Simulation summary

Compound  Case  Theory  Remark  Result
Si₃₆N₂₂C₂₈H₅₄ model of a-SiCN:H at 39 at% H  reaction Si-C + H2O → Si-OH + H-C of one molecule with one Si-C bond, at one 1.92 Å bond picked for a low transition state, with the attacked Si bonded to 2 N and 2 C, and the leaving C to 1 H and 3 Si at angles of 93°, 102° and 146° to the bond, with the molecule beside it, before it reacts  r2SCAN+rVV10  the glass is a bond-switching model  Si(attacked)–C(leaving) distance 1.93 Å; distance from the molecule-derived O to the attacked Si site 4.22 Å; distance of the transferred hydrogen atom from the molecule's oxygen atom 0.97 Å; C(leaving)–H(transferred) distance 5.05 Å
methylated silica glass (SiCOH) with three Si atoms for every two methyl groups (simulation cell Si₂₇C₁₈O₄₅H₅₄)  reaction Si-CH3 + H2 → Si-H + CH4 of one molecule with one Si-CH3 bond, at one 1.84 Å bond picked as typical, with the attacked Si bonded to 3 O and 1 C, and the leaving C to 3 H and 1 Si at angles of 110°, 110° and 111° to the bond, with the molecule beside it, before it reacts  r2SCAN+rVV10  the glass is a bond-switching model  Si(attacked)–C(leaving) distance 1.84 Å; distance of the molecule's attacking hydrogen atom from the attacked silicon atom 4.36 Å; d(H_attacking–H_transferred) 0.75 Å; C(leaving)–H(transferred) distance 4.25 Å
a-SiC:H with 42 at.% H (modeled as Si₄₀C₄₄H₆₀)  reaction Si-CH3 + NH3 → Si-NH2 + CH4 of one molecule with one Si-CH3 bond, at one 1.87 Å bond picked for a low transition state, with the attacked Si bonded to 1 H and 3 C, and the leaving C to 3 H and 1 Si at angles of 107°, 112° and 114° to the bond, with the molecule beside it, before it reacts  r2SCAN+rVV10  the glass is a bond-switching model  Si(attacked)–C(leaving) distance 1.88 Å; distance from the molecule-derived N to the attacked Si site 3.21 Å; distance of the transferred hydrogen atom from the molecule's nitrogen atom 1.02 Å; C(leaving)–H(transferred) distance 2.84 Å
amorphous Si₄₀O₄₀N₁₈C₁₀H₁₄ cell representing SiOCN with 11 at.% H  reaction Si-C + H2 → Si-H + H-C of one molecule with one Si-C bond, at one 1.93 Å bond picked as typical, with the attacked Si bonded to 1 O, 1 N and 2 C, and the leaving C to 4 Si at angles of 102°, 107° and 113° to the bond, in the product  r2SCAN+rVV10  the glass is a bond-switching model  Si(attacked)–C(leaving) distance 3.21 Å; distance of the molecule's attacking hydrogen atom from the attacked silicon atom 1.44 Å; d(H_attacking–H_transferred) 3.19 Å; C(leaving)–H(transferred) distance 1.11 Å
amorphous Si₄₂C₁₀O₆₄ cell representing H-free SiOC with 9 at.% C  reaction Si-C + NH3 → Si-NH2 + H-C of one molecule with one Si-C bond, at one 1.94 Å bond picked for a low transition state, with the attacked Si bonded to 3 O and 1 C, and the leaving C to 4 Si at angles of 106°, 110° and 114° to the bond, with the molecule beside it, before it reacts  r2SCAN+rVV10  the glass is a bond-switching model  Si(attacked)–C(leaving) distance 2.02 Å; distance from the molecule-derived N to the attacked Si site 2.12 Å; distance of the transferred hydrogen atom from the molecule's nitrogen atom 1.02 Å; C(leaving)–H(transferred) distance 3.35 Å
Si₄₆N₃₂C₂₆H₂₈ model of a-SiCN:H at 21 at% H  reaction Si-C + H2O → Si-OH + H-C of one molecule with one Si-C bond, at one 1.92 Å bond picked for a low transition state, with the attacked Si bonded to 2 N and 2 C, and the leaving C to 1 H and 3 Si at angles of 84°, 111° and 113° to the bond, in the product  r2SCAN+rVV10  the glass is a bond-switching model  Si(attacked)–C(leaving) distance 3.30 Å; distance from the molecule-derived O to the attacked Si site 1.62 Å; distance of the transferred hydrogen atom from the molecule's oxygen atom 2.18 Å; C(leaving)–H(transferred) distance 1.08 Å
organosilicate glass (SiCOH) with CH2 as a quarter of its bridges (modelled as Si32C16O48H32)  reaction Si-C + H2 → Si-H + H-C of one molecule with one Si-C bond, at one 1.87 Å bond picked as typical, with the attacked Si bonded to 1 O and 3 C, and the leaving C to 2 H and 2 Si at angles of 109°, 110° and 116° to the bond, in the product  r2SCAN+rVV10  the glass is a bond-switching model  Si(attacked)–C(leaving) distance 3.67 Å; distance of the molecule's attacking hydrogen atom from the attacked silicon atom 1.46 Å; d(H_attacking–H_transferred) 2.10 Å; C(leaving)–H(transferred) distance 1.09 Å
carbon-doped oxide (SiCOH) with one CH3 per Si (amorphous Si₂₂C₂₂O₃₃H₆₆ model)  reaction Si-CH3 + H2O → Si-OH + CH4 of one molecule with one Si-CH3 bond, at one 1.85 Å bond picked for a low transition state, with the attacked Si bonded to 2 O and 2 C, and the leaving C to 3 H and 1 Si at angles of 111°, 111° and 113° to the bond, with the molecule beside it, before it reacts  r2SCAN+rVV10  the glass is a bond-switching model  Si(attacked)–C(leaving) distance 1.85 Å; distance from the molecule-derived O to the attacked Si site 4.74 Å; distance of the transferred hydrogen atom from the molecule's oxygen atom 0.97 Å; C(leaving)–H(transferred) distance 3.83 Å
amorphous Si₂₈B₂₄N₅₄C₈H₁₀ cell representing SiBCN with 8 at.% H  reaction Si-C + H2 → Si-H + H-C of one molecule with one Si-C bond, at one 1.96 Å bond picked as typical, with the attacked Si bonded to 3 N and 1 C, and the leaving C to 1 B and 3 Si at angles of 80°, 108° and 134° to the bond, in the product  r2SCAN+rVV10  the glass is a bond-switching model; other bonds change too  Si(attacked)–C(leaving) distance 3.12 Å; distance of the molecule's attacking hydrogen atom from the attacked silicon atom 1.46 Å; d(H_attacking–H_transferred) 1.35 Å; C(leaving)–H(transferred) distance 1.10 Å
OSG network (SiCOH) of composition Si₃₀C₁₀O₅₅H₃₀ with a third as many CH3 groups as silicon atoms  reaction Si-CH3 + H2 → Si-H + CH4 of one molecule with one Si-CH3 bond, at one 1.83 Å bond picked for a low product, with the attacked Si bonded to 3 O and 1 C, and the leaving C to 3 H and 1 Si at angles of 110°, 111° and 112° to the bond, with the molecule beside it, before it reacts  r2SCAN+rVV10  the glass is a bond-switching model  Si(attacked)–C(leaving) distance 1.84 Å; distance of the molecule's attacking hydrogen atom from the attacked silicon atom 2.90 Å; d(H_attacking–H_transferred) 0.74 Å; C(leaving)–H(transferred) distance 2.76 Å